the gas-phase dissociation WBr2⁺ → WBr⁺ + Br by ωB97M-V//ωB97X-D3(BJ) (remark: not checked against measurements) → reaction energy for dissociation at 0 K 3.71 eV
an isolated pair of neutral Zr and Au atoms, lowest electronic state found by scalar-relativistic r2SCAN → highest occupied molecular orbital energy at a separation of 0.35 Å -3.49 eV, highest occupied molecular orbital energy at a separation of 0.4 Å -1.91 eV, highest occupied molecular orbital energy at a separation of 0.45 Å -2.55 eV, highest occupied molecular orbital energy at a separation of 0.5 Å -3.54 eV, highest occupied molecular orbital energy at a separation of 0.6 Å -2.62 eV, highest occupied molecular orbital energy at a separation of 0.7 Å -3.33 eV
bare TiN(100), ordered monolayer of the phosphonic acid C6H7O3P (R-PO(OH)2 → RPO3* + H2, R = phenyl), 3.2 molecules per nm², 2 per cell by rev-vdW-DF2 (remark: not checked against measurements) → reaction energy per molecule relative to the uncoated surface and gas-phase molecules (negative = favorable) -3.34 eV, monolayer formation energy per unit area from the uncoated surface and the gas (negative if favourable) -10.7 eV/nm², Φ_bare 3.18 eV
a single H adatom on Cu(111) by transition-state theory on PBEsol with r2SCAN+rVV10's prefactor (remark: the same calculation in r2SCAN+rVV10 missed its lab check on barriers; only a scale, as the barrier is under 3 kT) → Γ_hop per path in the easiest direction at 400 °C 1.4e+12 s⁻¹